Relaxed structures from a DFT study of HI adsorbed on Si-terminated tetragonal WSi2(112) precovered with 6.4 I per nm²

They can include metastable forms and reference structures, such as a clean host or a free molecule. Learned potentials proposed many of the starting structures, and made any amorphous part.

A slab (HI9Si60W24), relaxed in rev-vdW-DF2 with the first 48 atoms held:
94
Lattice="12.8777 0 0 -3.2607 9.6582 0 0 0 27.5" pbc="T T F"
Si 3.079 3.092 6
Si 9.518 3.092 6
Si -0.154 6.311 6
Si 6.285 6.311 6
Si 3.051 9.531 6
Si 9.49 9.531 6
Si 5.51 2.3 6.67
Si 11.949 2.3 6.67
Si 2.276 5.519 6.67
Si 8.715 5.519 6.67
Si -0.957 8.739 6.67
Si 5.482 8.739 6.67
W 1.479 1.485 7.322
W 7.918 1.485 7.322
W 4.685 4.705 7.322
W 11.124 4.705 7.322
W 1.451 7.924 7.322
W 7.89 7.924 7.322
Si 3.887 0.671 7.973
Si 10.326 0.671 7.973
Si 0.654 3.89 7.973
Si 7.093 3.89 7.973
Si 3.86 7.109 7.973
Si 10.299 7.109 7.973
Si 3.085 3.098 8.643
Si 9.524 3.098 8.643
Si -0.148 6.317 8.643
Si 6.29 6.317 8.643
Si 3.057 9.537 8.643
Si 9.496 9.537 8.643
W 5.493 2.283 9.294
W 11.932 2.283 9.294
W 2.26 5.503 9.294
W 8.699 5.503 9.294
W -0.973 8.722 9.294
W 5.465 8.722 9.294
Si 1.462 1.468 9.946
Si 7.901 1.468 9.946
Si 4.668 4.688 9.946
Si 11.107 4.688 9.946
Si 1.435 7.907 9.946
Si 7.874 7.907 9.946
Si 3.893 0.676 10.616
Si 10.332 0.676 10.616
Si 0.66 3.896 10.616
Si 7.099 3.896 10.616
Si 3.866 7.115 10.616
Si 10.304 7.115 10.616
W 3.092 3.095 11.253
W 9.505 3.102 11.259
W -0.171 6.307 11.269
W 6.294 6.296 11.281
W 3.066 9.541 11.265
W 9.492 9.515 11.261
Si 5.504 2.297 11.889
Si 11.916 2.295 11.908
Si 2.292 5.51 11.871
Si 8.645 5.557 11.894
Si -0.972 8.725 11.883
Si 5.498 8.742 11.894
Si 7.937 1.506 12.633
Si 11.249 4.637 12.623
Si 1.473 1.448 12.761
Si 4.668 4.661 12.758
Si 1.438 7.892 12.764
Si 7.899 7.916 12.81
W 3.906 0.672 13.116
W 0.724 3.901 13.143
W 3.86 7.13 13.117
W 10.346 0.706 13.187
W 10.361 7.169 13.249
W 7.1 3.824 13.292
Si 3.086 3.02 13.864
Si -0.098 6.233 13.874
Si 6.174 6.504 13.856
Si 3.063 9.46 13.855
Si 9.492 9.487 13.852
Si 9.389 4.814 14.041
Si -0.528 2.128 14.506
Si 5.587 2.074 14.511
Si 2.466 5.461 14.488
Si -0.592 8.63 14.488
Si 5.479 8.831 14.542
Si 9.23 2.534 14.568
I 6.468 5.008 15.862
I 9.859 6.422 16.004
I 0.01 1.8 16.953
I 5.252 1.879 16.999
I 2.41 5.37 16.982
I -0.347 8.507 16.978
I 5.423 8.462 17.022
I 9.092 2.621 17.076
H -0.766 4 18.404
I -1.245 5.057 19.569

A slab (HI9Si60W24), relaxed in rev-vdW-DF2 with the first 48 atoms held:
94
Lattice="12.8777 0 0 -3.2607 9.6582 0 0 0 27.5" pbc="T T F"
Si 3.079 3.092 6
Si 9.518 3.092 6
Si -0.154 6.311 6
Si 6.285 6.311 6
Si 3.051 9.531 6
Si 9.49 9.531 6
Si 5.51 2.3 6.67
Si 11.949 2.3 6.67
Si 2.276 5.519 6.67
Si 8.715 5.519 6.67
Si -0.957 8.739 6.67
Si 5.482 8.739 6.67
W 1.479 1.485 7.322
W 7.918 1.485 7.322
W 4.685 4.705 7.322
W 11.124 4.705 7.322
W 1.451 7.924 7.322
W 7.89 7.924 7.322
Si 3.887 0.671 7.973
Si 10.326 0.671 7.973
Si 0.654 3.89 7.973
Si 7.093 3.89 7.973
Si 3.86 7.109 7.973
Si 10.299 7.109 7.973
Si 3.085 3.098 8.643
Si 9.524 3.098 8.643
Si -0.148 6.317 8.643
Si 6.29 6.317 8.643
Si 3.057 9.537 8.643
Si 9.496 9.537 8.643
W 5.493 2.283 9.294
W 11.932 2.283 9.294
W 2.26 5.503 9.294
W 8.699 5.503 9.294
W -0.973 8.722 9.294
W 5.465 8.722 9.294
Si 1.462 1.468 9.946
Si 7.901 1.468 9.946
Si 4.668 4.688 9.946
Si 11.107 4.688 9.946
Si 1.435 7.907 9.946
Si 7.874 7.907 9.946
Si 3.893 0.676 10.616
Si 10.332 0.676 10.616
Si 0.66 3.896 10.616
Si 7.099 3.896 10.616
Si 3.866 7.115 10.616
Si 10.304 7.115 10.616
W 3.092 3.095 11.253
W 9.505 3.102 11.259
W -0.171 6.307 11.269
W 6.293 6.296 11.281
W 3.066 9.541 11.265
W 9.492 9.515 11.261
Si 5.504 2.297 11.889
Si 11.916 2.295 11.908
Si 2.292 5.51 11.871
Si 8.645 5.557 11.894
Si -0.972 8.725 11.883
Si 5.498 8.742 11.894
Si 7.937 1.506 12.633
Si 11.25 4.638 12.623
Si 1.473 1.448 12.761
Si 4.668 4.661 12.758
Si 1.438 7.892 12.764
Si 7.899 7.915 12.81
W 3.906 0.672 13.116
W 0.723 3.901 13.144
W 3.86 7.13 13.117
W 10.347 0.706 13.188
W 10.361 7.17 13.249
W 7.1 3.824 13.293
Si 3.086 3.02 13.864
Si -0.097 6.233 13.874
Si 6.173 6.503 13.856
Si 3.063 9.46 13.855
Si 9.493 9.487 13.852
Si 9.39 4.814 14.04
Si -0.528 2.127 14.507
Si 5.588 2.074 14.512
Si 2.467 5.459 14.488
Si -0.591 8.63 14.487
Si 5.479 8.831 14.542
Si 9.232 2.535 14.568
I 6.469 5.008 15.862
I 9.861 6.42 16.004
I 0.008 1.797 16.954
I 5.254 1.877 16.999
I 2.407 5.368 16.982
I -0.347 8.507 16.977
I 5.423 8.462 17.022
I 9.091 2.622 17.077
H -0.762 3.995 18.405
I -1.241 5.058 19.565

A slab (HI9Si60W24), relaxed in rev-vdW-DF2 with the first 48 atoms held:
94
Lattice="12.8777 0 0 -3.2607 9.6582 0 0 0 27.5" pbc="T T F"
Si 3.079 3.092 6
Si 9.518 3.092 6
Si -0.154 6.311 6
Si 6.285 6.311 6
Si 3.051 9.531 6
Si 9.49 9.531 6
Si 5.51 2.3 6.67
Si 11.949 2.3 6.67
Si 2.276 5.519 6.67
Si 8.715 5.519 6.67
Si -0.957 8.739 6.67
Si 5.482 8.739 6.67
W 1.479 1.485 7.322
W 7.918 1.485 7.322
W 4.685 4.705 7.322
W 11.124 4.705 7.322
W 1.451 7.924 7.322
W 7.89 7.924 7.322
Si 3.887 0.671 7.973
Si 10.326 0.671 7.973
Si 0.654 3.89 7.973
Si 7.093 3.89 7.973
Si 3.86 7.109 7.973
Si 10.299 7.109 7.973
Si 3.085 3.098 8.643
Si 9.524 3.098 8.643
Si -0.148 6.317 8.643
Si 6.29 6.317 8.643
Si 3.057 9.537 8.643
Si 9.496 9.537 8.643
W 5.493 2.283 9.294
W 11.932 2.283 9.294
W 2.26 5.503 9.294
W 8.699 5.503 9.294
W -0.973 8.722 9.294
W 5.465 8.722 9.294
Si 1.462 1.468 9.946
Si 7.901 1.468 9.946
Si 4.668 4.688 9.946
Si 11.107 4.688 9.946
Si 1.435 7.907 9.946
Si 7.874 7.907 9.946
Si 3.893 0.676 10.616
Si 10.332 0.676 10.616
Si 0.66 3.896 10.616
Si 7.099 3.896 10.616
Si 3.866 7.115 10.616
Si 10.304 7.115 10.616
W 3.093 3.095 11.254
W 9.505 3.102 11.259
W -0.171 6.307 11.27
W 6.293 6.296 11.282
W 3.066 9.541 11.264
W 9.492 9.515 11.262
Si 5.504 2.297 11.889
Si 11.916 2.295 11.908
Si 2.292 5.51 11.871
Si 8.644 5.557 11.895
Si -0.971 8.725 11.883
Si 5.498 8.743 11.893
Si 7.936 1.507 12.634
Si 11.25 4.637 12.623
Si 1.474 1.449 12.761
Si 4.668 4.662 12.758
Si 1.437 7.891 12.762
Si 7.898 7.917 12.809
W 3.907 0.671 13.117
W 0.725 3.901 13.143
W 3.859 7.131 13.115
W 10.345 0.707 13.19
W 10.361 7.169 13.247
W 7.099 3.824 13.294
Si 3.087 3.02 13.864
Si -0.099 6.233 13.875
Si 6.171 6.508 13.859
Si 3.06 9.461 13.852
Si 9.494 9.486 13.852
Si 9.388 4.816 14.041
Si -0.526 2.125 14.505
Si 5.587 2.077 14.512
Si 2.462 5.465 14.486
Si -0.592 8.628 14.489
Si 5.465 8.841 14.54
Si 9.233 2.54 14.573
I 6.459 5.009 15.864
I 9.827 6.44 15.996
I 0.021 1.864 16.955
I 5.264 1.871 16.999
I 2.418 5.378 16.981
I -0.362 8.518 16.982
I 5.403 8.476 17.015
I 9.107 2.638 17.088
H 8.922 9.282 18.415
I 8.844 8.106 19.563

A slab (HI9Si60W24), relaxed in rev-vdW-DF2 with the first 48 atoms held:
94
Lattice="12.8777 0 0 -3.2607 9.6582 0 0 0 27.5" pbc="T T F"
Si 3.079 3.092 6
Si 9.518 3.092 6
Si -0.154 6.311 6
Si 6.285 6.311 6
Si 3.051 9.531 6
Si 9.49 9.531 6
Si 5.51 2.3 6.67
Si 11.949 2.3 6.67
Si 2.276 5.519 6.67
Si 8.715 5.519 6.67
Si -0.957 8.739 6.67
Si 5.482 8.739 6.67
W 1.479 1.485 7.322
W 7.918 1.485 7.322
W 4.685 4.705 7.322
W 11.124 4.705 7.322
W 1.451 7.924 7.322
W 7.89 7.924 7.322
Si 3.887 0.671 7.973
Si 10.326 0.671 7.973
Si 0.654 3.89 7.973
Si 7.093 3.89 7.973
Si 3.86 7.109 7.973
Si 10.299 7.109 7.973
Si 3.085 3.098 8.643
Si 9.524 3.098 8.643
Si -0.148 6.317 8.643
Si 6.29 6.317 8.643
Si 3.057 9.537 8.643
Si 9.496 9.537 8.643
W 5.493 2.283 9.294
W 11.932 2.283 9.294
W 2.26 5.503 9.294
W 8.699 5.503 9.294
W -0.973 8.722 9.294
W 5.465 8.722 9.294
Si 1.462 1.468 9.946
Si 7.901 1.468 9.946
Si 4.668 4.688 9.946
Si 11.107 4.688 9.946
Si 1.435 7.907 9.946
Si 7.874 7.907 9.946
Si 3.893 0.676 10.616
Si 10.332 0.676 10.616
Si 0.66 3.896 10.616
Si 7.099 3.896 10.616
Si 3.866 7.115 10.616
Si 10.304 7.115 10.616
W 3.093 3.095 11.253
W 9.506 3.103 11.26
W -0.171 6.307 11.269
W 6.293 6.296 11.281
W 3.066 9.541 11.266
W 9.492 9.515 11.26
Si 5.504 2.296 11.89
Si 11.917 2.295 11.91
Si 2.292 5.51 11.871
Si 8.644 5.558 11.893
Si -0.972 8.725 11.883
Si 5.498 8.742 11.892
Si 7.937 1.507 12.634
Si 11.251 4.637 12.624
Si 1.473 1.448 12.761
Si 4.668 4.661 12.756
Si 1.436 7.891 12.766
Si 7.898 7.916 12.809
W 3.906 0.671 13.116
W 0.725 3.901 13.142
W 3.86 7.13 13.117
W 10.347 0.707 13.188
W 10.36 7.17 13.248
W 7.099 3.824 13.293
Si 9.492 9.489 13.85
Si 3.086 3.019 13.865
Si -0.099 6.232 13.875
Si 6.174 6.5 13.857
Si 3.061 9.46 13.856
Si 9.388 4.815 14.039
Si -0.516 2.126 14.516
Si 5.586 2.075 14.512
Si 2.465 5.46 14.487
Si -0.598 8.631 14.489
Si 5.476 8.831 14.53
Si 9.234 2.538 14.572
I 6.456 4.999 15.862
I 9.833 6.438 16
I 0.01 1.832 16.946
I 5.266 1.865 16.998
I 2.425 5.385 16.981
I -0.337 8.511 16.976
I 5.487 8.466 17.029
I 9.099 2.632 17.086
H 3.234 8.55 18.71
I 2.392 8.59 20.116

A slab (HI9Si60W24), relaxed in rev-vdW-DF2 with the first 48 atoms held:
94
Lattice="12.8777 0 0 -3.2607 9.6582 0 0 0 27.5" pbc="T T F"
Si 3.079 3.092 6
Si 9.518 3.092 6
Si -0.154 6.311 6
Si 6.285 6.311 6
Si 3.051 9.531 6
Si 9.49 9.531 6
Si 5.51 2.3 6.67
Si 11.949 2.3 6.67
Si 2.276 5.519 6.67
Si 8.715 5.519 6.67
Si -0.957 8.739 6.67
Si 5.482 8.739 6.67
W 1.479 1.485 7.322
W 7.918 1.485 7.322
W 4.685 4.705 7.322
W 11.124 4.705 7.322
W 1.451 7.924 7.322
W 7.89 7.924 7.322
Si 3.887 0.671 7.973
Si 10.326 0.671 7.973
Si 0.654 3.89 7.973
Si 7.093 3.89 7.973
Si 3.86 7.109 7.973
Si 10.299 7.109 7.973
Si 3.085 3.098 8.643
Si 9.524 3.098 8.643
Si -0.148 6.317 8.643
Si 6.29 6.317 8.643
Si 3.057 9.537 8.643
Si 9.496 9.537 8.643
W 5.493 2.283 9.294
W 11.932 2.283 9.294
W 2.26 5.503 9.294
W 8.699 5.503 9.294
W -0.973 8.722 9.294
W 5.465 8.722 9.294
Si 1.462 1.468 9.946
Si 7.901 1.468 9.946
Si 4.668 4.688 9.946
Si 11.107 4.688 9.946
Si 1.435 7.907 9.946
Si 7.874 7.907 9.946
Si 3.893 0.676 10.616
Si 10.332 0.676 10.616
Si 0.66 3.896 10.616
Si 7.099 3.896 10.616
Si 3.866 7.115 10.616
Si 10.304 7.115 10.616
W 3.093 3.095 11.254
W 9.506 3.102 11.26
W -0.171 6.308 11.271
W 6.293 6.296 11.28
W 3.066 9.54 11.264
W 9.492 9.515 11.26
Si 5.503 2.296 11.889
Si 11.917 2.295 11.908
Si 2.292 5.511 11.87
Si 8.645 5.558 11.893
Si -0.971 8.725 11.884
Si 5.497 8.742 11.893
Si 7.937 1.505 12.634
Si 11.25 4.638 12.626
Si 1.472 1.449 12.764
Si 4.669 4.66 12.754
Si 1.437 7.892 12.763
Si 7.897 7.916 12.809
W 3.906 0.671 13.117
W 0.724 3.901 13.141
W 3.861 7.13 13.117
W 10.346 0.707 13.187
W 10.359 7.171 13.248
W 7.099 3.824 13.293
Si 3.087 3.018 13.867
Si -0.099 6.233 13.877
Si 6.176 6.5 13.857
Si 3.063 9.456 13.853
Si 9.491 9.49 13.851
Si 9.386 4.816 14.04
Si -0.531 2.132 14.511
Si 5.606 2.061 14.509
Si 2.47 5.452 14.478
Si -0.599 8.633 14.491
Si 5.488 8.825 14.541
Si 9.233 2.538 14.572
I 6.449 4.999 15.863
I 9.826 6.44 15.999
I -0.011 1.852 16.941
I 5.271 1.857 16.992
I 2.417 5.412 16.994
I 5.435 8.47 17.022
I -0.39 8.551 16.988
I 9.096 2.636 17.085
H 2.524 3.252 18.772
I 2.611 2.364 20.147
